First-principles data

O interstitial near the m-ZrO$_2$(001)/a-SiO$_2$ interface (2.4 Å into the monoclinic ZrO2 from interface 1, bonded to 1 O at charge +2, bonded to 1 Si + 1 Zr at charge -2) was studied in TASK (remark: one site in one model; a metastable level in HSE06; includes a wider rearrangement of the stack; the defect moves or rebonds away from this site; not converged with the cell's size; its depth differs with its charge; the same calculation in HSE06 missed its lab check), where its +2/+1 transition energy with respect to the valence-band top of monoclinic ZrO$_2$ equals 4.19 eV.